Relaxed structures from a DFT study of F on O's site next to F on O's site in BeO (P63mc)

They can include metastable forms, forms that only their symmetry keeps from distorting, and reference structures, such as a clean host or a free molecule. Many lattices were held, and may come from another functional. Learned potentials proposed many of the starting structures, and made any amorphous part.

A supercell with the defect (112 Be, 2 F and 110 O atoms, charge -2), relaxed in r2SCAN:
224
Lattice="-1.3454 -11.6513 4.3706 -9.4176 -6.9908 -4.3706 9.4176 2.3303 -8.7411" pbc="T T T"
O 2.651 -3.08 -11.582
O 0.019 -7.751 -11.453
O -1.312 -5.388 -11.461
O 1.347 -5.429 -11.481
Be 1.37 -3.879 -10.959
Be 0.017 -6.198 -10.928
O -1.344 -13.203 -9.281
O 0.027 -10.875 -9.266
O -1.331 -8.534 -9.27
O 1.348 -8.544 -9.276
O -2.677 -6.188 -9.264
O 0.012 -6.205 -9.276
O 2.687 -6.213 -9.312
O 1.423 -3.896 -9.31
O 5.353 -1.54 -9.343
Be 2.997 -3.265 -9.096
Be 5.044 -3.325 -9.097
Be 4.049 -0.818 -8.758
Be -1.346 -14.75 -8.749
Be 0.003 -12.426 -8.746
Be -1.311 -10.093 -8.715
Be 1.357 -10.099 -8.74
Be -2.677 -7.766 -8.741
Be 0.009 -7.76 -8.741
Be 2.69 -7.764 -8.742
Be -1.323 -5.425 -8.736
Be 1.374 -5.425 -8.743
Be 4.035 -5.449 -8.736
Be 0.079 -3.114 -8.732
Be 6.697 -0.789 -8.742
F 5.948 -2.615 -7.321
O 3.925 -5.694 -7.153
Be 3.916 -4.02 -7.211
O -1.336 -14.745 -7.097
O -2.686 -12.434 -7.066
O 0.003 -12.428 -7.095
O 2.684 -12.422 -7.13
O -1.314 -10.096 -7.063
O 1.345 -10.117 -7.087
O 4.035 -10.103 -7.093
O -5.379 -7.773 -7.091
O -2.679 -7.76 -7.097
O -0.003 -7.773 -7.087
O 2.649 -7.833 -7.087
O 5.384 -7.786 -7.088
O 1.323 -5.456 -7.082
O -4.033 -5.434 -7.104
O -1.34 -5.434 -7.092
O 6.73 -5.442 -7.11
O 0.008 -3.117 -7.082
O 8.143 -3.111 -7.073
O 4.063 -0.778 -7.088
O 6.81 -0.61 -7.076
O -3.963 -10.06 -7.04
O 2.658 -3.139 -6.88
Be 1.361 -13.222 -6.578
Be 2.693 -10.887 -6.558
Be -1.342 -8.55 -6.551
Be 4.028 -8.549 -6.557
Be -5.381 -6.219 -6.579
Be -2.681 -6.215 -6.574
Be -0.004 -6.219 -6.551
Be -1.334 -3.882 -6.557
Be 8.095 -1.538 -6.558
Be 5.468 -1.377 -6.553
Be -2.663 -15.512 -6.549
Be -4.029 -13.218 -6.518
Be -1.332 -13.203 -6.548
Be -2.677 -10.87 -6.534
Be 0.011 -10.892 -6.542
Be 1.329 -8.577 -6.55
Be -4.025 -8.546 -6.542
Be 2.633 -6.285 -6.538
Be 5.337 -6.198 -6.545
Be 1.356 -3.896 -6.502
Be 6.663 -3.887 -6.505
Be 2.72 -1.617 -6.522
Be 6.767 0.863 -6.545
F 5.02 -4.022 -6.169
O -5.383 -6.208 -4.951
O -5.372 -15.526 -4.902
O -2.653 -15.527 -4.898
O -6.746 -13.212 -4.878
O -4.015 -13.211 -4.877
O -1.318 -13.218 -4.896
O 1.377 -13.238 -4.926
O -5.386 -10.875 -4.874
O -2.674 -10.887 -4.885
O 0.015 -10.902 -4.892
O 2.692 -10.877 -4.905
O 5.379 -10.864 -4.914
O -1.342 -8.557 -4.903
O 1.335 -8.561 -4.895
O -6.734 -8.524 -4.893
O -4.033 -8.536 -4.906
O 4.031 -8.542 -4.9
O 6.724 -8.537 -4.908
O -2.678 -6.222 -4.94
O -0.008 -6.227 -4.897
O 2.665 -6.232 -4.88
O 5.374 -6.213 -4.88
O -1.359 -3.886 -4.907
O 5.394 -1.552 -4.925
O 2.684 -1.533 -4.86
O 1.291 -3.902 -4.842
O 6.809 -3.877 -4.832
Be -5.375 -17.081 -4.374
Be -6.728 -14.754 -4.368
Be -4.011 -14.754 -4.365
Be 0.045 -12.48 -4.356
Be -5.38 -12.4 -4.387
Be -2.669 -12.437 -4.358
Be -6.71 -10.108 -4.39
Be -4.059 -10.113 -4.393
Be -1.336 -10.116 -4.364
Be 1.349 -10.117 -4.366
Be 4.035 -10.099 -4.372
Be 6.724 -10.09 -4.371
Be -8.077 -7.763 -4.377
Be -5.381 -7.759 -4.383
Be -2.692 -7.774 -4.382
Be -0.005 -7.777 -4.365
Be 2.68 -7.777 -4.357
Be 5.381 -7.76 -4.362
Be -4.026 -5.43 -4.437
Be -1.35 -5.441 -4.374
Be 5.368 -3.139 -4.374
Be 4.037 -0.79 -4.365
Be 4.01 -5.464 -4.302
Be 1.333 -5.443 -4.337
Be 6.733 -5.429 -4.349
O 3.944 -3.89 -4.296
Be -0.025 -3.114 -4.343
Be 2.618 -3.089 -4.303
O -5.377 -7.754 -2.76
O -3.992 -5.411 -2.848
O -8.075 -17.089 -2.736
O -6.723 -14.758 -2.729
O -4.025 -14.759 -2.722
O -8.054 -12.428 -2.71
O -5.37 -12.43 -2.713
O -2.673 -12.433 -2.709
O 0.022 -12.445 -2.707
O -6.722 -10.091 -2.719
O -4.028 -10.095 -2.72
O -1.336 -10.105 -2.717
O 1.347 -10.107 -2.714
O 4.038 -10.076 -2.716
O -2.686 -7.775 -2.746
O -0.004 -7.774 -2.717
O 2.676 -7.785 -2.706
O 5.395 -7.778 -2.706
O -1.346 -5.439 -2.728
O 1.336 -5.444 -2.688
O -2.697 -3.098 -2.735
O -0.042 -3.106 -2.695
O 1.321 -0.756 -2.713
O 4.031 -5.546 -2.634
Be 4.007 -3.88 -2.552
O 2.568 -3.045 -2.62
Be -5.378 -6.136 -2.251
Be -8.074 -15.53 -2.207
Be -5.377 -15.528 -2.204
Be -9.402 -13.202 -2.179
Be -6.714 -13.198 -2.192
Be -4.027 -13.201 -2.189
Be -1.323 -13.218 -2.178
Be -8.059 -10.866 -2.189
Be -5.377 -10.867 -2.198
Be -2.691 -10.872 -2.188
Be 0.005 -10.895 -2.185
Be 2.694 -10.875 -2.189
Be 1.337 -8.554 -2.181
Be -6.713 -8.524 -2.208
Be -4.048 -8.527 -2.207
Be -1.353 -8.547 -2.188
Be 4.037 -8.534 -2.181
Be -2.711 -6.216 -2.221
Be -0.015 -6.216 -2.172
Be -4.053 -3.895 -2.212
Be -1.375 -3.889 -2.174
Be -0.014 -1.552 -2.178
Be 2.666 -1.535 -2.154
Be 2.678 -6.232 -2.143
Be 1.305 -3.879 -2.138
O -9.435 -17.863 -0.566
O -8.073 -15.521 -0.574
O -5.382 -15.519 -0.574
O -4.047 -8.543 -0.56
O -2.757 -6.239 -0.595
O -6.717 -13.198 -0.542
O -4.032 -13.201 -0.537
O -1.348 -13.209 -0.523
O -5.382 -10.872 -0.534
O -2.694 -10.872 -0.536
O -0.006 -10.871 -0.535
O 2.698 -10.872 -0.537
O -1.356 -8.544 -0.544
O 1.34 -8.546 -0.534
O -0.031 -6.219 -0.53
O -1.373 -3.891 -0.522
O 1.316 -3.893 -0.502
O -0.01 -1.554 -0.531
Be -8.083 -17.08 -0.065
Be -6.728 -14.755 -0.024
Be -4.043 -14.756 -0.006
Be -5.378 -12.423 -0.003
Be -2.69 -12.425 0.001
Be -0.003 -12.422 0.012
Be -4.043 -10.089 0.003
Be -1.354 -10.089 -0.006
Be 1.343 -10.1 -0.008
Be -0.017 -7.764 -0.003
Be -2.723 -7.75 -0.012
Be -1.415 -5.447 0.021
Be 1.324 -5.441 0.017
Be -0.018 -3.112 0.014
O -2.696 -12.424 1.65
O -1.354 -10.089 1.64
O 0.002 -7.77 1.643
Be -4.041 -13.207 2.183
Be -2.698 -10.869 2.182
Be -0.018 -10.866 2.17
Be -1.358 -8.532 2.174
